DFT results

According to DFT-r2SCAN, a neutral $\mathrm{V_{Br}}$ center (site 2 of 3) in Sr$_4$BiBr$_5$ (space group C2/m) (30-atom supercell) has an avg. 1NN radial relaxation around the defect (+ outward, − inward) of -0.024 Å and a maximum host-atom displacement of 0.075 Å.

According to vdW-DF, the La$_3$NOS$_2$(110) surface (space group C2/m) (7.8 Å thick) (remark: doubtful: it includes the strain energy of another functional's geometry) has a γ$_{surf}$ of 1.18 J m⁻².

At the r²SCAN+SOC level, Ge substituting for C (site 2 of 5) in Zr2Ta2MoC5 (space group Imm2) (1 in 15) shows a density of states within about 0.4 eV of the Fermi energy of 0.289 states/eV per atom.

At the DFT-HSE06 level, the MgZnTe$_2$(100) surface (space group Pnma) (11.2 Å thick) shows a mean distance to the closest neighbouring atom of 2.637 Å, a slab thickness between the outermost nuclei of 9.685 Å and a shortest interatomic distance d$_{min}$ of 2.577 Å.

According to DFT-PBEsol, a $\mathrm{N_{O}}$ center (next to 1 Ni and 3 Sc) in CaSc$_4$NiO$_8$ (space group R3m) (sublattice concentration 1/16) has a net spin magnetic moment per cell of 3 μ_B and a maximum site-projected spin moment of 1.498 μ_B.

At the DFT-HSE06 level, Cd$_2$Al$_3$InO$_8$ (space group R$\bar{3}$m) shows a formation energy from the elements of -2.26 eV/atom.

At the DFT-r2SCAN level, the ScZr$_2$Au$_6$(010) surface (space group C2/m) (23.0 Å thick) shows a calculated band gap E$_g$ of 0.00 eV.

According to DFT-r2SCAN, the Ca$_3$Al$_2$Ge$_4$(110) surface (space group C2/m) (15.4 Å thick) has a work function φ of 3.43 eV.